Calculated properties

- interstitial hydrogen in amorphous indium gallium zinc oxide (In:Ga:Zn = 1:4:1), charge -1, as a hydroxyl whose O is bonded to In at 2.25 Å, In at 2.32 Å, In at 2.42 Å, with the next O 1.8 Å from H: r2SCAN meta-GGA (remark: a learned potential made the glass; this method's wavenumbers just missed their lab check) O-H stretching vibration wavenumber without anharmonic correction 3357 cm-1, O-H bond length 0.984 Å, Bader net charge on hydrogen 0.60 e
- NH2/NH-terminated amorphous Si3N4 (4.3 NH2/nm², 4.3 NH/nm²), reaction N-H* + Ru(tmm)(CO)3 → N-Ru(CO)3(tmm·H)* (Ru(tmm)(CO)3 = tricarbonyl(trimethylenemethane)ruthenium) at a full inhibitor layer of 2,2,6,6-tetramethyl-3,5-heptanedione (enol) (bound by Hthd + NH2* → C11H19O2* + NH3; 1.7 per nm²), 1.16 nm² cell, gas at 10 Pa: transition-state theory on rev-vdW-DF2//r2SCAN+rVV10 (remark: not checked against measurements; from a constrained structure, not a true saddle; its edge-sharing tetrahedra may be unusually reactive; one patch of a glass that a learned potential made; the final products' energy is unknown; the slab has a lower form; with estimated vibrations) log10 of the net rate per site in s⁻¹ at 150 °C, ignoring competing reactions -49.0, log10 of the net rate per site in s⁻¹ at 250 °C, ignoring competing reactions -39.7, log10 of the net rate per site in s⁻¹ at 350 °C, ignoring competing reactions -33.4
- amorphous Al2O3 with an amorphous ZrO2 overlayer, O atom (bonded to 3 Zr at 2.04 to 2.22 Å; 0.7 Å into the amorphous ZrO2 from the interface) in a stack: r2SCAN ΔSCF on HSE06 geometries (remark: atoms' shifts narrowly missed their lab check; one small model of the interface) O 1s CLS vs. mean BE inside a-ZrO2 -0.03 eV
- clean Si(001)-2x1, one subsurface As just under the site, reaction PH3(g) → PH2* + H* (dissociative adsorption) at the two atoms of one dimer (bare Si and bare Si), 2.36 nm² cell: HSE06-D3(BJ)//r2SCAN+rVV10 (remark: r2SCAN+rVV10 missed its lab check on barriers; its electronic state is in doubt) activation barrier relative to the adsorbed state 0.89 eV, relative energy of the transition state (zero = separated reactants) -0.47 eV, energy barrier of the reverse step 1.72 eV
- wurtzite ZnO (P63mc), Be on Zn's site, neutral: PBEsol (partly with r2SCAN force constants) + T-matrix (remark: not checked against measurements) resonance frequency for phonon scattering 5.3 THz
- interstitial carbon at the asymmetric Σ27 grain boundary (1 -4 1)/(-11 -4 5) in body-centred cubic molybdenum (35.4° misorientation), site ranked 2 of 67 from the most stable by a learned potential, 0.79 solute atoms per nm²: r2SCAN + Landauer transport (remark: this method missed its lab check on pure metals' clean boundaries; the solute changed the boundary's structure) solute contribution to the specific grain boundary resistance 0.062 fΩ m², specific resistance 1.01 fΩ m², electron reflection coefficient R (mean), (1 -4 1) side incidence 55.4 %, electron reflection coefficient R (mean), (-11 -4 5) side incidence 54.8 %, area-normalised Landauer conductance, G/A 0.5474 ×10¹⁵ S/m²
- an adlayer of atomic Cl on Pt(111), 1.29 nm² cell: rev-vdW-DF2 surface work function at 10.1 adsorbates/nm² 6.40 eV, average net Bader charge on each adsorbate at 10.1 nm^-2 -0.24 e, surface work function at 10.9 adsorbates/nm² 6.11 eV, average net Bader charge on each adsorbate at 10.9 nm^-2 -0.21 e, surface work function at 14.8 adsorbates/nm² 5.45 eV, average net Bader charge on each adsorbate at 14.8 nm^-2 -0.14 e
- P located at the Σ5 (001) twist grain boundary of fcc Ir, one solute atom per 0.74 nm²: r2SCAN meta-GGA (remark: not checked against measurements) segregation energy to the free surface, referenced to a substitutional solute in bulk Ir, most favourable site on either fracture surface (negative favours segregation) -4.41 eV
- cyclo[C(CH2CH3)CH2CH2CH2CH2](ads) on Rh(111): rev-vdW-DF2 minimum bond length from adsorbed-species carbon to surface rhodium 2.15 Å, longest intra-adsorbate C-C bond length 1.54 Å
- bare Cu(111), reaction RuCp2 → C10H9Ru* + H* (by C-H scission; RuCp2 = bis(cyclopentadienyl)ruthenium) at a full inhibitor layer of pyridine (bound by pyridine → C5H4N* + ½ H2; 4.7 per nm²), less one molecule per cell,, 1.48 nm² cell: r2SCAN+rVV10 C–H distance between the reacting atoms in the transition state 1.69 Å, H–Cu distance between the reacting atoms in the transition state 1.61 Å, C–Cu distance between the reacting atoms in the transition state 2.06 Å
- zincblende indium arsenide (#216), Mn_In center, with the pure elements as reservoirs: r2SCAN+rVV10 with HSE06 band edges (remark: not checked against measurements) defect formation energy with E_F halfway between the VBM and CBM 0.70 eV, lowest-formation-energy charge state at midgap -1 e
- an isolated pair of neutral H and Cr atoms, lowest electronic state found, spin-unrestricted: scalar-relativistic r2SCAN N↑ − N↓ at 0.25 Å separation 5, N↑ − N↓ at 0.3 Å separation 5, N↑ − N↓ at 0.35 Å separation 5, N↑ − N↓ at 0.4 Å separation 5, N↑ − N↓ at 0.45 Å separation 5, N↑ − N↓ at 0.5 Å separation 5
- amorphous In-Zn oxide (In:Zn = 1:1), Zn atom (neighbours O at 2.01, 2.01, 2.03 and 2.05 Å; H at 1.78 Å; nearest metal Zn at 2.72 Å; 1.78 Å from the defect) at interstitial H (charge -1; as H on metal; nearest metals Zn at 1.8 Å, In at 1.9 Å, Zn at 2.0 Å, Zn at 3.0 Å and In at 3.1 Å): r2SCAN meta-GGA (remark: not checked against measurements; a learned potential made the glass; it may ionize in a larger cell; usually not the lowest form at this charge; without the cell's charged background, about 0.2 eV higher per unit of positive charge; with the core hole its sign may differ) initial-state ΔBE(Zn 1s) vs. the Zn mean in the defect-free film -0.06 eV, initial-state Zn 1s core-level binding energy shift relative to the same atom in the defect-free structure -0.03 eV
- the reaction SiCl3OC(CH3)(CHC(CH3)(O))* → SiCl2OC(CH3)(CHC(CH3)(O))* + Cl* on Si-terminated NiSi2(111): r2SCAN+rVV10//rev-vdW-DF2 (remark: not checked against measurements; a lower, chelated state may have been missed) ΔE_r (each adsorbed species calculated separately) -1.09 eV
- gas-phase electron-impact dissociative ionization e + ReCl5 → ReCl4⁺ + Cl + 2e: PBE0-D3(BJ)//ωB97X-D3(BJ) (remark: not checked against measurements) E_th (thermochemical, 0 K) 10.87 eV
- a-InGaO (In:Ga = 1:5), In atom (neighbours O at 2.09, 2.12, 2.18, 2.23 and 2.28 Å; nearest metal Ga at 3.13 Å; 6.49 Å from the defect) at an O vacancy holding one H (charge 0; as H on metal; the missing O was bonded to 3 Ga; nearest metals Ga at 1.7 Å, Ga at 1.8 Å, Ga at 2.2 Å, Ga at 3.4 Å and Ga at 3.5 Å): LAK on r2SCAN geometries (remark: not checked against measurements; a learned potential made the glass; it may ionize in a larger cell; the isotropic part lacks core polarization; this form is never the stable one in HSE06) isotropic hyperfine constant A_iso of ¹¹⁵In 171 MHz, principal value of A(¹¹⁵In) with the smallest magnitude 170 MHz, ¹¹⁵In A-tensor principal value (middle by absolute value) 170 MHz, ¹¹⁵In A-tensor principal value (largest by absolute value) 173 MHz